formula, system, method, remark, result
a 7-layer stack of BN in Ab Bc Ca Ab Bc Ca Ab stacking, "sites lettered from the bottom, anions in capitals", r²SCAN+rVV10, not checked against measurements, avg. ESP at layer 2 atoms minus avg. ESP at layer 1 atoms (bottom-up numbering) 143.4 mV; interlayer electron transfer from layer 1 up to layer 2 -3.27 ×10¹² cm⁻²; avg. ESP at layer 3 atoms minus avg. ESP at layer 2 atoms (bottom-up numbering) 126.8 mV; interlayer electron transfer from layer 2 up to layer 3 -3.22 ×10¹² cm⁻²; avg. ESP at layer 4 atoms minus avg. ESP at layer 3 atoms (bottom-up numbering) 125.7 mV; interlayer electron transfer from layer 3 up to layer 4 -3.24 ×10¹² cm⁻²
5-layer WS2 with AbA BaB AbA BaB AbA stacking, "atomic planes listed from the bottom, A/B/C for anions and a/b/c for cations", rev-vdW-DF2, not checked against measurements, avg. ESP at layer 2 atoms minus avg. ESP at layer 1 atoms (bottom-up numbering) 8.1 mV; avg. ESP at layer 3 atoms minus avg. ESP at layer 2 atoms (bottom-up numbering) 0.1 mV; avg. ESP at layer 4 atoms minus avg. ESP at layer 3 atoms (bottom-up numbering) -0.1 mV; avg. ESP at layer 5 atoms minus avg. ESP at layer 4 atoms (bottom-up numbering) -8.1 mV